Q: What does r²SCAN give for Fe21Pd7N6 in R-3?
A: The net magnetic moment μ is 1.82 μB/atom.

Task: estimate the r2SCAN+U+rVV10 result for the tantalum vanadium oxide Ta2VO7 in P2_1 (remark: the magnetic order is undecided).
Answer: net magnetic moment μ 0.10 μB/atom

Task: estimate the r²SCAN result for Co4Sn5 in P4/mmm (remark: the magnetic order is undecided).
Answer: net magnetic moment μ 0.00 μB/atom

Task: estimate the r2SCAN+rVV10 result for Bi2Ge2S5 in P2_1/m.
Answer: net magnetic moment μ 0.00 μB/atom